Simulation summary

With TASK, we obtain for a regular Si atom (as a self-trapping site) near the interface of SiO2 on Si(001) (model 4) (layer: amorphous SiO$_2$, distance from interface 1: 2.9 Å, bonded atoms: 4 O) (remark: one site in one model; shallow levels aren't counted) a charge state stable for all Fermi levels in the Si band gap of 0.00 e.

With hybrid DFT (HSE06), we obtain for an O vacancy near the interface of HfO2/SiO2 on Si(001) (model 2) (0.0 Å into the Si from interface 1, the upper (001) face of Si against SiO2) (remark: one site in one model; shallow levels aren't counted) a charge state stable for all Fermi levels in the Si band gap of 0.00 e.